First-principles data

When CuCdSe₂ in R3m is calculated with GGA-PBEsol, the calculated band gap is 0.00 eV.
We ran GGA-PBEsol on PdNiGe₂ in P2₁/m (-1.5% biaxial strain in the (001) plane) and found that its calculated band gap is 0.00 eV.